Computed values

initially unterminated α-Al₂O₃(0001) carrying O-to-2 Cl replacements at 5.1 per nm², recoil ejection of AlCl from the surface, kick along the outward normal to the group fragment of 1 Al and 1 Cl as a whole with ligands that it shared with its neighbours, which has 2 Al-O, 2 Al-Cl and 1 Cl-Al bonds to the surface and whose Al lies 4.32 Å below the highest atom, 1.37 nm² cell at 0 K, one trajectory after a recoil of 9.972 eV, the departing fragment being the kicked atoms with any ligands that hung on them, less any that have broken away / r2SCAN molecular dynamics (remark: may be off, as the trajectory didn't conserve energy well) / backward pull on the departing fragment at 172.34 fs: 0.51 eV/Å / backward pull on the departing fragment at 583.57 fs: 0.60 eV/Å / backward pull on the departing fragment at 643.56 fs: 5.73 eV/Å / backward pull on the departing fragment at 709.56 fs: 0.71 eV/Å
Si₃N₄(0001) (β phase, NH₂ coverage: 6.0 nm⁻², NH coverage: 6.0 nm⁻²), recoil ejection of N from the surface, kick along the outward normal to the N atom, which has 3 N-Si bonds to the surface and lies 2.10 Å below the highest atom, 1.50 nm² cell at 0 K, one trajectory after a recoil of 13.11 eV, the departing fragment being the kicked atoms with any ligands that hung on them, less any that have broken away / r2SCAN molecular dynamics / backward pull on the departing fragment at 136.35 fs: 1.22 eV/Å / backward pull on the departing fragment at 167.79 fs: 0.70 eV/Å / backward pull on the departing fragment at 197.65 fs: -0.38 eV/Å
rearranged form of amorphous SiO2 with OH, then modified (added HF: 2.8 per nm²), recoil ejection of SiF2 from the surface, kick along the outward normal to the group SiF2 as a whole, which has 2 Si-O bonds to the surface and whose Si lies 3.09 Å below the highest atom, 1.45 nm² cell at 0 K, one trajectory after a recoil of 20.83 eV, the departing fragment being the kicked atoms with any ligands that hung on them, less any that have broken away / r2SCAN molecular dynamics (remark: a learned potential made the glass) / backward pull on the departing fragment at 6.9 fs: 6.41 eV/Å / backward pull on the departing fragment at 13.7 fs: 8.54 eV/Å / backward pull on the departing fragment at 22.53 fs: 8.21 eV/Å / backward pull on the departing fragment at 32.47 fs: 7.19 eV/Å / backward pull on the departing fragment at 45.17 fs: 5.18 eV/Å / backward pull on the departing fragment at 63.17 fs: 4.43 eV/Å
monoclinic HfO₂(1̄11), OH-terminated with 2.3 terminal and 2.3 bridging groups per nm², where Cl substitutes for OH at 3.1 per nm², recoil ejection of HfCl from the surface, HfCl (bridging ligands included) given a 24.47 eV kick normal to and out of the surface, 6 Hf-O, 1 Hf-Cl and 1 Cl-Hf bonds to the surface, Hf lying 2.51 Å below the top atom, 1.31 nm² lateral cell, 0 K, one MD run, desorbing fragment = kicked atoms with retained ligands, minus any that broke loose / r2SCAN molecular dynamics / backward pull on the departing fragment at 11.8 fs: 5.61 eV/Å / backward pull on the departing fragment at 22.3 fs: 5.47 eV/Å / backward pull on the departing fragment at 35.8 fs: 5.22 eV/Å / backward pull on the departing fragment at 47.8 fs: 4.62 eV/Å / backward pull on the departing fragment at 62.8 fs: 3.70 eV/Å / backward pull on the departing fragment at 77.8 fs: 4.24 eV/Å
initially bare Mo(100), then modified (added N: 1.3 per nm²), recoil ejection of MoN from the surface, kick along the outward normal to the group MoN as a whole with ligands that it shared with its neighbours, which has 9 Mo-Mo and 4 N-Mo bonds to the surface and whose Mo lies 0.60 Å below the highest atom, 0.79 nm² cell at 0 K, one trajectory after a recoil of 8.047 eV, the departing fragment being the kicked atoms with any ligands that hung on them, less any that have broken away / r2SCAN molecular dynamics / backward pull on the departing fragment at 190.84 fs: 0.47 eV/Å / backward pull on the departing fragment at 202.06 fs: 0.24 eV/Å
surface-fluorinated bixbyite In₂O₃(111), 3.4 bridging F nm⁻², recoil ejection of InF from the surface, InF (bridging ligands included) given a 12.94 eV kick normal to and out of the surface, 3 In-O, 2 In-F and 2 F-In bonds to the surface, In lying 1.50 Å below the top atom, 1.78 nm² lateral cell, 0 K, one MD run, desorbing fragment = kicked atoms with retained ligands, minus any that broke loose / r2SCAN molecular dynamics / backward pull on the departing fragment at 13.62 fs: 5.20 eV/Å / backward pull on the departing fragment at 25.08 fs: 5.15 eV/Å / backward pull on the departing fragment at 40.47 fs: 4.27 eV/Å / backward pull on the departing fragment at 57.73 fs: 3.85 eV/Å / backward pull on the departing fragment at 80.47 fs: 2.47 eV/Å / backward pull on the departing fragment at 107.47 fs: 1.57 eV/Å
clean Al(110) surface after addition of 2.2 O/nm², recoil ejection of AlO from the surface, outward-normal kick to the whole AlO group incl. shared ligands, 6 Al-Al, 1 Al-O and 2 O-Al bonds to the surface, Al 1.29 Å below the highest atom, 0.90 nm² cell, 0 K, single trajectory at 8.59 eV recoil, departing fragment = kicked atoms plus ligands still attached, minus any that broke away / r2SCAN molecular dynamics / backward pull on the departing fragment at 8.66 fs: 4.47 eV/Å / backward pull on the departing fragment at 17.92 fs: 2.40 eV/Å / backward pull on the departing fragment at 29.14 fs: 1.31 eV/Å / backward pull on the departing fragment at 40.02 fs: 2.24 eV/Å / backward pull on the departing fragment at 53.2 fs: 2.69 eV/Å / backward pull on the departing fragment at 69.17 fs: 2.10 eV/Å
Cl-for-OH exchanged (3.4 nm⁻²) reconstructed amorphous InGaZnO₄ with OH, recoil ejection of Zn from the surface, kick along the outward normal to the Zn atom, which has 3 Zn-O and 1 Zn-Cl bonds to the surface and lies 1.79 Å below the highest atom, 1.16 nm² cell at 0 K, one trajectory after a recoil of 14.59 eV, the departing fragment being the kicked atoms with any ligands that hung on them, less any that have broken away / r2SCAN molecular dynamics (remark: a learned potential made the glass) / backward pull on the departing fragment at 192.41 fs: 1.14 eV/Å
AlN(0001) covered with ¾ F per top-layer Al, recoil ejection of AlF from the surface, AlF (bridging ligands included) given a 13.7 eV kick normal to and out of the surface, 3 Al-N and 1 F-Al bonds to the surface, Al lying 1.81 Å below the top atom, 1.00 nm² lateral cell, 0 K, one MD run, desorbing fragment = kicked atoms with retained ligands, minus any fragments that broke loose / r2SCAN molecular dynamics / backward pull on the departing fragment at 7.24 fs: 5.57 eV/Å / backward pull on the departing fragment at 15.16 fs: 6.75 eV/Å / backward pull on the departing fragment at 24.25 fs: 6.23 eV/Å / backward pull on the departing fragment at 36.52 fs: 4.99 eV/Å / backward pull on the departing fragment at 54.69 fs: 0.29 eV/Å / backward pull on the departing fragment at 77.36 fs: 0.74 eV/Å